With r2SCAN ΔSCF on r2SCAN+rVV10 geometries, we obtain for a C atom (in C3H9HfNO; bonded to 3 H and C) of the adsorbed product of the step (O)2Hf(NEtMe)2* + H2O → (O)2Hf(NEtMe)(OH)* + HNEtMe (earlier: Hf(NEtMe)4 binds at O-H and loses NEtMe as HNEtMe, then the grafted group loses NEtMe as HNEtMe to another O-H) on amorphous SiO2 with 4.1 OH per nm² (coverage 0.69 per nm²) (remark: not checked against measurements; one small patch, and a learned potential made the glass; the surface is metastable, as it has a lower form; the product may have lower forms) a C 1s core-level shift vs. C bound to 3 H and another C in gas-phase TEMAH of -0.13 eV, an initial-state part of the C 1s shift (relative to C bonded to 3 H and C in gaseous Hf(NEtMe)4) of 0.38 eV and a final-state (screening) part of the C 1s shift (relative to C bonded to 3 H and C in gaseous Hf(NEtMe)4) of -0.51 eV.